Calculated properties

When PdMoGe in P-62m, No. 189 is calculated with DFT (PBE), the near-Fermi-level density of states (DOS, window half-width ≈ 0.2 eV) is 0.872 states/eV per atom.
We ran PW91 on ZrMoTi2Si4 in Pmm2 and found that its near-Fermi-level density of states (DOS, window half-width ≈ 0.2 eV) is 0.596 states/eV per atom.
We ran DFT (PBEsol) on AgCuAl2 in P4mm (+3% uniaxial strain along [100]) and found that its near-Fermi-level density of states (DOS, window half-width ≈ 0.2 eV) is 0.366 states/eV per atom and its uniaxial stress (+ tensile, − compressive) is 2.191 GPa.
We ran DFT (PBEsol) on ZnNiTe2 in P-3m1 and found that its near-Fermi-level density of states (DOS, window half-width ≈ 0.2 eV) is 0.580 states/eV per atom and its avg. Fermi velocity vF is 6.137 10⁵ m/s.